Calculated properties

r²SCAN+rVV10 run on CaIn2Te3 [Immm] finished: net magnetic moment μ = 0.00 μB per atom
r²SCAN+rVV10 run on CaCsF6Lu [F-43m] finished: net magnetic moment μ = 0.00 μB per atom
r²SCAN run on Au3In3Li4Na2 [I-4m2] finished: net magnetic moment μ = 0.00 μB per atom
r²SCAN+rVV10 run on MAX-phase AlNTi2 finished: net magnetic moment μ = 0.00 μB per atom
r²SCAN run on GeTc [Pm-3m] finished: net magnetic moment μ = 0.00 μB per atom
r²SCAN run on LiGaF3 [P-31m] finished: net magnetic moment μ = 0.00 μB per atom
HSE06+D3 run on CaHBr [P4/nmm] finished: net magnetic moment μ = 0.00 μB per atom
r²SCAN run on BCeNNi [P4/nmm] (remark: the magnetic order is undecided) finished: net magnetic moment μ = 0.00 μB per atom